formula  system  method  remark  result
B-substituted AlN in the layered hexagonal phase, kept flat, with B at 4.17% cation-site occupancy  clamped to the wurtzite phase's (0001) plane at -3% biaxial strain, one quasi-random Al46B2N48 cell  HSE06 on r²SCAN+rVV10 geometries  this method missed its lab check  computed band gap (counting any defect levels) 5.18 eV
orthorhombic antipolar HfO$_{2}$ (space group No. 61, Pbca) containing aluminum on 12.5% of its cation sites and charge-balancing oxygen vacancies on 3.12% of its O sites  stress-free, one quasi-random Hf28Al4O62 cell  HSE06 on r²SCAN+rVV10 geometries  not checked against measurements  computed band gap (counting any defect levels) 5.52 eV
Hf$_{0.5}$Zr$_{0.5}$O$_{2}$ (polar orthorhombic Pca2₁) doped with Mg on 3.12% of the cation sublattice and charge-balanced by vacancies on 1.56% of O sites  (111) film at -1% biaxial strain, one quasi-random Zr16Hf15MgO63 cell, uniform polarization reversal through the tetragonal structure  HSE06 on r²SCAN+rVV10 geometries  -  computed band gap (at the transition state) 5.57 eV
wurtzite AlN with Mg on 16.7% of the cation sites and Ti on 16.7% of the cation sites  (0001) film at -2% biaxial strain, one quasi-random Al32Mg8Ti8N48 cell  HSE06 on r²SCAN+rVV10 geometries  this method missed its lab check  computed band gap (counting any defect levels) 2.66 eV
cubic zinc-blende AlN with 12.5% of the cations substituted by Ca and 12.5% by Si  stress-free, one quasi-random Al36Ca6Si6N48 cell  PBEsol  the same calculation in HSE06 missed its lab check  computed band gap (counting any defect levels) 2.11 eV
tetragonal (P42/nmc) ZrO2 with Sc on 6.25% of the cation sites and compensating vacancies on 1.56% of the O sites  clamped to the polar phase's (111) plane at -3% biaxial strain, in its own lowest orientation, one quasi-random Zr30Sc2O63 cell  HSE06 on r²SCAN+rVV10 geometries  not checked against measurements; the tetragonal cell is distorted, and is tetragonal only on average  computed band gap (counting any defect levels) 5.41 eV
scandium-doped GaN, rocksalt phase, doping level 37.5% of cation sites  stress-free, one quasi-random Ga30Sc18N48 cell  LDA  the same calculation in HSE06 missed its lab check  computed band gap (counting any defect levels) 1.56 eV
NaCl-type AlN with 12.5% Ca and 12.5% Ti substitution on the cation sublattice  stress-free, one quasi-random Al36Ca6Ti6N48 cell  r²SCAN+rVV10  the same calculation in HSE06 missed its lab check  computed band gap (counting any defect levels) 1.17 eV